interstitial O near the interface of amorphous HfO2 on amorphous Al2O3, 1.8 Å into the amorphous HfO2 from interface 1, bonded to 2 Al + 1 O at charge +2, bonded to 4 Al at charge -2
functional: r2SCAN
remark: one site in one model; the glass itself may hold the carrier; the defect moves or rebonds away from this site; not converged with the cell's size; its depth differs with its charge; the same calculation in HSE06 missed its lab check
transition level above valence band of amorphous HfO2 (0/-2): 0.92 eV

scandium on the hafnium site near the interface of a-HfO2 on a-SiO2, interface 2, depth 0.0 Å into a-HfO2, 7 oxygen neighbors
functional: HISS
remark: one site in one model; a metastable level in HSE06; involves a charge at which the stack's own anions bond to each other; the same calculation in HSE06 missed its lab check
transition level above valence band of amorphous HfO2 (+1/0): 1.40 eV

interstitial O atom close to the interface of amorphous HfO2 with single-layer WSe2, 0.1 Å into the monolayer WSe2 from interface 1, bonded to 1 Hf + 1 Se at charge 0, bonded to 3 Hf at charge -2
functional: HSE06+D3(BJ)
remark: one site in one model; one charge is only metastable; includes a wider rearrangement of the stack; the defect moves or rebonds away from this site; not converged with the cell's size; its depth differs with its charge; this method missed its lab check
transition level above valence band of amorphous HfO2 (-1/-2): 1.11 eV
transition level below conduction band of amorphous HfO2 (-1/-2): 4.44 eV